According to rev-vdW-DF2, NbW2B6 (space group R-3m) has a volume of 9.0 Å³ per atom.

According to rev-vdW-DF2, CuZnGaO3 (space group P3m1) has a volume of 10.3 Å³ per atom.

At the MACE-MPA-0+D3(BJ) (machine-learned potential) level, Sn2ZrPbO6 (space group P4mm) shows a volume of 14.4 Å³ per atom.

According to SCAN, ordered Hf0.5Zr0.5Si (space group P4/mmm) (+2% uniaxial strain parallel to [100]) has a volume of 19.2 Å³ per atom.

At the vdW-DF-C09 level, Pb2HgTe3 (space group Immm) shows a volume of 31.9 Å³ per atom.

At the PET-OMat-S (machine-learned potential) level, Nb3TiC2N2 (space group P3m1) shows a volume of 10.9 Å³ per atom.

At the WC level, CsHBr2 (space group I4/mcm) shows a volume of 33.2 Å³ per atom.

At the HSE06 level, P2O2Te (space group I4/mmm) shows a volume of 13.8 Å³ per atom.

According to r2SCAN, ordered Mg0.5Cd0.25Zn0.25Te (space group I-42m) (+2% isotropic strain within the (001) plane) has a volume of 33.2 Å³ per atom.

At the rVV10 level, PdTiNi2Ge2 (space group P-6m2) shows a volume of 14.4 Å³ per atom.

At the PBEsol level, CaCu2In (space group R-3m) shows a volume of 20.3 Å³ per atom.

At the optB88-vdW level, ordered SnTiS1.5Te2.5 (space group P3m1) shows a volume of 27.9 Å³ per atom.